According to DFT (PBE), WMoAl10 in P312 (under uniaxial strain of +0.5% in the [1-100] direction) has a cell parameter a of 4.929 Å, a cell parameter along the c axis of 8.878 Å, a ρ_calc of 4.902 g/cm³, a ⟨dNN⟩ of 2.754 Å, a minimum distance from Mo to its nearest neighbors of 2.749 Å and a maximum first-shell Mo–neighbour separation r_max of 2.852 Å.
At the DFT (PBEsol) level, Hf2TiVO8 in Pm shows a cell parameter a of 6.176 Å, a b-axis lattice constant of 3.841 Å, a cell parameter along the c axis of 9.240 Å, a ρ_calc of 4.426 g/cm³, a ⟨dNN⟩ of 1.867 Å and a conventional unit-cell parameter β of 92.17 °.